Simulation summary

formula	space group	case	theory	remark	highest zone-center phonon frequency [cm-1]
Zn2Ge2P3Sb	C2	uniaxial [010] strain of -1.2%	HSE06	without LO-TO splitting	383